Simulation summary

Cu2O (space group Pn-3m); rigid-ion Morse (force field); softest optical mode frequency at q = 0 (negative if unstable) -32.32 cm-1
Ag2 Pd1 Sc3 (space group P4/mmm); DFT-PBEsol; softest optical mode frequency at q = 0 (negative if unstable) 75.57 cm-1; basal-plane ρ$_{e}$-ph at 300 K 20.47 μΩ-cm; phonon-limited electrical resistivity ρ$_{c}$ at 300 K 26.27 μΩ-cm; electron-phonon mass enhancement parameter λ 0.421; electron mean free path λ (300 K) 4.616 nm
Ca2 F1 P1 (space group Pmmn), +2% biaxial strain parallel to (001); MACE-MPA-0 (machine-learned potential); softest optical mode frequency at q = 0 (negative if unstable) 85.46 cm-1
AlB2-type CrB2 (space group P6/mmm), +1.5% shear strain between [1-100] and [11-20]; MACE-MPA-0 (machine-learned potential); softest optical mode frequency at q = 0 (negative if unstable) 373.1 cm-1
As1 Br1 Sr2 (space group R$\bar{3}$m), +1.2% biaxial strain parallel to (0001); DFT-PBEsol; softest optical mode frequency at q = 0 (negative if unstable) 64.83 cm-1; mean high-frequency relative permittivity 6.024; mean long-wavelength refractive index 2.454
MoMnFeAl (space group P4mm), +2.4% biaxial strain in the (100) plane; MACE-MPA-0 (machine-learned potential); softest optical mode frequency at q = 0 (negative if unstable) 127.2 cm-1
CsSnI3 (space group I4/mcm); MACE-MPA-0 (machine-learned potential); softest optical mode frequency at q = 0 (negative if unstable) -36.64 cm-1
C1 N2 Ta2 Ti1 (space group P$\bar{3}$m1); DFT-HSE06; softest optical mode frequency at q = 0 (negative if unstable) 119.8 cm-1